DFT results

crystal; space group; system; functional; V/N [Å3/atom]
AlCu23Lu24O72; No. 2; -; r2SCAN+U; 10.8
MgCdZn2Te4; I-4; -; r2SCAN+rVV10; 31.1
CoY2C; No. 63; -; DFT-r2SCAN; 18.9
Pd2K2Sb; No. 166; -; DFT-r2SCAN; 37.9
ScSi3; No. 63; -; DFT-PBEsol; 16.1
SnZnCu2Te3Se; No. 8; -; DFT-r2SCAN; 27.2
Rh20La9Si20; No. 83; no spin; DFT-r2SCAN; 17.8
GaScO3; No. 12; -; r2SCAN+rVV10; 11.7